Computed values

| Formula | Theory | Remark | Energy change of the surface reaction, each species adsorbed on its own [eV] |
|---|---|---|---|
| dissociation of adsorbed Al(CH3)3 into adsorbed Al(CH3)2 and CH3 on the Al-terminated Ni2Al3(10-11) surface | RPBE//rev-vdW-DF2 | this method puts whole depositions too far uphill | -0.65 |